Computed values

methylated amorphous SiO2 (a model of SiOCH), with 2.8 Si-CH3 and 1.4 OH per nm², bis(ethylcyclopentadienyl)ruthenium adsorbed on a full inhibitor layer of 1,3-diisopropylimidazol-2-ylidene (bound by IiPr + H* → C9H17N2*; 0.7 per nm²), 1.45 nm² cell; HSE06-D3(BJ)//r2SCAN+rVV10 (remark: not checked against measurements; one patch of a glass that a learned potential made; the slab may have a lower form); molecular adsorption energy (negative if bound): -0.89 eV